DFT results

Crystal; Space group; System; Theory; Remark; Specific surface energy [J m-2]
Mo3InS3(0001) slab; P6_3/m; 8.8 Å film; PET-MAD-S 1.6 (machine-learned potential); -; 1.1
SrAu2ZnSn(100) slab; I-4m2; 6.6 Å film; HISS; doubtful: it includes the strain energy of another functional's geometry; 0.8
MgSc2O(11-20) slab; R3m; 9.6 Å film; r2SCAN+D3(BJ); -; 1.4
Pt3Zn2; P4/mmm; (110) surface, 6.0 Å film; LDA; doubtful: it includes the strain energy of another functional's geometry; 2.4